{"formula": "ordered ZnSe0.5S0.5", "sg": "Cm, no. 8", "xc": "SevenNet-0 (machine-learned potential)", "energy of mixing from ZnSe and ZnS in the P63mc structure [meV/atom]": 10.87}
{"formula": "VPtNi", "sg": "Imm2, no. 44", "xc": "DFT-PBEsol", "volume [Å³/atom]": 13}
{"formula": "V2AlC MAX phase", "sg": "P63/mmc", "xc": "DFT-PBE", "volume [Å³/atom]": 12}
{"formula": "In2AlP3(010) slab", "sg": "Imm2, no. 44", "case": "12.2 Å slab", "xc": "PET-OMAD-S (machine-learned potential)", "surface energy [J/m2]": 0.7}
{"formula": "ordered Mg0.5Cd0.5Al1.5Ga0.5O4", "sg": "R3m, no. 160", "xc": "DFT-PBEsol", "mean electron mass [m_e]": 0.31}
{"formula": "Pb6SeS5", "sg": "C2/m", "case": "(010) surface, 12.8 Å film", "xc": "PET-OMat-S (machine-learned potential)", "surface energy [J/m2]": 0.3}
{"formula": "ordered Hf0.5Zr0.5GeO4", "sg": "I-4, no. 82", "case": "neutral missing Ge atom (site 1 of 2), 24-atom supercell", "xc": "DFT-r2SCAN", "mean outward shift of the defect site's first shell of neighbours [Å]": 0.132, "largest shift of a host atom [Å]": 0.142}
{"formula": "MoSeTe", "sg": "P-3m1", "case": "sheet, 2 layers", "xc": "HSE06@PBE", "electron affinity [eV]": 3.2}
{"formula": "ordered W0.25Mo0.75Se2", "sg": "P-6m2, no. 187", "case": "neutral W-on-Mo antisite (site 1 of 2), 48-atom cell, μ_i = μ_i(pure element)", "xc": "PET-OMat-S+D3(BJ) (machine-learned potential)", "defect formation energy [eV]": 0.4}
{"formula": "CdAg", "sg": "P-6m2", "case": "(11-20) surface, 9.0 Å film", "xc": "DFT-PBEsol", "work function [eV]": 4.2}
{"formula": "TiCoNi2Al2(11-20) slab", "sg": "P3m1, no. 156", "case": "6.2 Å slab", "xc": "DFT-PBE", "density of states within about 0.2 eV of the Fermi level [states/eV per atom]": 0.934}
{"formula": "Li6CoCl8", "sg": "I4/mmm, no. 139", "case": "Li-site Zn, 1/12 substitution", "xc": "DFT-PBE", "remark": "doubtful", "density of states within about 0.4 eV of the Fermi level [states/eV per atom]": 0.175, "spin polarisation near the Fermi level [%]": -99.99}
{"formula": "HfTa2C3(10-10) slab", "sg": "P-3m1, no. 164", "case": "8.3 Å slab", "xc": "DFT-PBEsol", "surface energy [J/m2]": 4.0}
{"formula": "Na3AgTa2Sb2O12", "sg": "R3, no. 146", "xc": "DFT-PBE", "energy of formation [eV/atom]": -2.0}
{"formula": "vacancy-ordered double perovskite Rb2TeCl6(111) slab", "case": "18.3 Å slab", "xc": "HSE06@PBE", "calculated smallest direct gap [eV]": 3.556}
{"formula": "GeSiO4", "sg": "Pmn21", "case": "(100) surface, 5.6 Å film", "xc": "HSE06@PBE", "electron affinity [eV]": 4.8}